Computed values

Formula	Symmetry	System	Functional	Remark	Result	measured
InN	P6_3mc, #186	Al replacing In at the I1 fault, (0001) plane,, charge state 0	HSE06 on r2SCAN geometries	not checked against measurements	segregation energy at the site closest to the fault plane (negative = bound) 0.023 eV; segregation energy at the lowest-energy site near the fault (negative = bound) 0.001 eV	-
elementary step CCC* → C2* + C* on Al3Ta(110) with Al termination	-	-	rev-vdW-DF2	this method missed its lab check; the surface itself rearranges	activation energy from the adsorbed reactant 2.90 eV	-
CdTe	F-43m, #216	under [100] uniaxial tensile stress	r2SCAN meta-GGA	past the first instability in r2SCAN	Cd-Te bond length (most elongated bond of this type) under a tensile strain of 32.5% 3.025 Å; Cd-Te bond length (most elongated bond of this type) under a tensile strain of 35% 3.048 Å; Cd-Te bond length (most elongated bond of this type) under a tensile strain of 37.5% 3.072 Å; Cd-Te bond length (most elongated bond of this type) under a tensile strain of 40% 3.096 Å; Cd-Te bond length (most elongated bond of this type) under a tensile strain of 42.5% 3.116 Å; Cd-Te bond length (most elongated bond of this type) under a tensile strain of 45% 3.133 Å	-
hydroxylated monoclinic ZrO2(-111), with 4.5 bridging OH per nm²	-	tetrakis(dimethylamido)hafnium adsorbed, 1.33 nm² cell	transition-state theory on rev-vdW-DF2//r2SCAN+rVV10	not checked against measurements; includes a rearrangement of the surface	molecular desorption activation energy from the local Arrhenius slope at 250 °C 2.20 eV; log10 of the molecular desorption rate constant in s⁻¹ at 150 °C -1.0; log10 of the molecular desorption rate constant in s⁻¹ at 250 °C 4.0; log10 of the molecular desorption rate constant in s⁻¹ at 350 °C 7.4; log10 of the molecular desorption rate constant in s⁻¹ at 450 °C 9.9	-
B/Ta co-substituted anatase TiO2 with 1 B and 1 Ta on the Ti sublattice per 8 f.u.	-	stress-free P1 structure, lowest-energy arrangement identified	r2SCAN+rVV10	not checked against measurements	mean bond distance around Ti 1.940 Å; effective CN of Ti atoms 5.7; mean bond distance around B 1.380 Å; effective CN of B atoms 3; mean bond distance around Ta 1.954 Å; effective CN of Ta atoms 5.6	-
NH2 adsorbed on the Ir(111) surface with 3.1 preadsorbed acetylacetonate ligands per nm²	-	1.61 nm² cell, acac: acetylacetonate	r2SCAN+rVV10//rev-vdW-DF2	the same calculation in rev-vdW-DF2 missed its lab check on clean surfaces; the layer rearranges into a lower form than its reference; the layer has a lower arrangement that the search missed; the search may have missed a lower arrangement of the layer; the clean surface's cell may differ in width	adsorption energy difference from the bare surface (positive if weaker) 0.75 eV	-
La3Ni3Zn	Cmcm, #63	lattice constants ordered as a < b < c	r2SCAN meta-GGA	-	lattice constant a 4.289 Å; unit-cell parameter b 10.046 Å; c-axis length 13.666 Å	-
ZrNi2Al5	I4/mmm, #139	-	r2SCAN meta-GGA	-	lattice constant a 3.997 Å; c-axis length 14.487 Å	a = 4.01 Å (tetragonal)
surface-hydroxylated α-Al2O3(0001) with bridge-bonded OH at an areal density of 15.3 nm⁻²	-	band of the antisymmetric deformation of CH3 bonded to Si (6 modes per cell) at the reacting site after the step O-H* + SiMe3Cl → O-SiMe3* + HCl, 1.4 nm² supercell	DFT (PBEsol)	not checked against measurements; the product may have lower forms	IR band intensity per simulation cell (electric field along the surface normal) 11 km/mol	-
amorphous 5:1:3 indium-gallium-zinc oxide	-	12 O atoms (those within 4 Å of the defect) at an O vacancy holding one H (charge +1; as H on metal; the missing O was bonded to 3 In and 1 Zn; nearest metals Zn at 1.8 Å, In at 2.2 Å, In at 2.3 Å, In at 2.5 Å and In at 3.6 Å)	r2SCAN meta-GGA	not checked against measurements; a learned potential made the glass; without the cell's charged background, about 0.2 eV higher per unit of positive charge	initial-state ⟨EB(defect) − EB(no defect)⟩ for the O 1s level of the same atoms 0.16 eV	-
gas-phase fragmentation of IrOF3⁺ to O⁺ and neutral IrF3	-	-	ωB97M-V//ωB97X-D3(BJ)	not checked against measurements	D(0 K) 6.02 eV	-
amorphous AlOF (a-AlOF)	-	reaction Al* + PMe3(g) → Al(PMe3)* at a top Al atom (originally bonded to 4 F and 2 O), 1.39 nm² supercell with the surface rebuilt	RPBE//r2SCAN+rVV10	not checked against measurements; a state may be metastable; one site of one small amorphous model	reaction energy of the ligand's uptake 0.09 eV	-
HfZrO4	Pc	Y on Hf's site next to interstitial H, polar orthorhombic phase, Hf and Zr in alternate (001) planes, charge 0, C1 symmetry, local vibrational mode: the highest of 2, mainly a stretch of O-H	HSE06 at r2SCAN's lattice	-	mode frequency (harmonic) 3661 cm-1	-
OSG (SiCOH) with one methyl group per Si atom (modeled as Si22C22O33H66)	-	reaction Si-CH3 + H2 → Si-H + CH4 of one molecule with one Si-CH3 bond, lowest value found among bonds of this type	rev-vdW-DF2 on r2SCAN+rVV10 geometries	the same calculation in r2SCAN+rVV10 missed its lab check on reaction energies; the glass is a bond-switching model	reaction energy (relative to the gas-phase molecule and pristine glass, by-product in the gas phase, negative if exothermic) -0.15 eV	-
amorphous SiO2 surface bearing 4.1 OH groups per nm²	-	reaction [C4H9O3P]H* + MoF6 → [C4H9O3P]MoF5* + HF at a full inhibitor layer of butylphosphonic acid (bound by BuPO3H2 + OH* → PC4H10O3* + H2O; 3.4 per nm²), 1.45 nm² surface unit cell, gas-phase pressure of 10 Pa	transition-state theory on r2SCAN+rVV10	not checked against measurements; from a constrained structure, not a true saddle; one patch of a glass that a learned potential made; the products lie above the transition state; the slab has a lower form; the top may be a constrained point on the way into the layer; with estimated vibrations	common logarithm of the net per-site reaction rate in s⁻¹ at 250 °C, competition from other reactions ignored -1.4; common logarithm of the net per-site reaction rate in s⁻¹ at 400 °C, competition from other reactions ignored -0.8; common logarithm of the net per-site reaction rate in s⁻¹ at 550 °C, competition from other reactions ignored -0.4	-
reaction Rh(acac)(cod)* → Rh(CH3C(O)CHC(CH2)O)(cod)* + H* on Rh(111) precovered with 3.8 NH per nm²	-	1.57 nm² cell, acac: acetylacetonate, cod: 1,5-cyclooctadiene	RPBE//rev-vdW-DF2	the barrier may be too high, as the path starts above the reactants' lowest state; the reactant is unbound in this method, so this means little	activation energy from the adsorbed reactant 0.87 eV	-